compound, space group, case, method, remark, VBM depth below vacuum [eV]
monoclinic Pb2Cd2S3Te, "Cm, monoclinic", "(010)-oriented surface, film thickness 4.1 Å", HSEsol+SOC, -, 5.75
rhombohedral YHBrI, "R3m, rhombohedral", "nanosheet, 3-layer slab", rSCAN, doubtful, 6.61
Rb2AgVSe4, Fddd, "(100) surface, 5.9 Å film", DFT-HSE06, -, 4.16
CaAuBiSe3, P21/m, "(010) surface, 6.0 Å film", DFT-HSE06, -, 5.49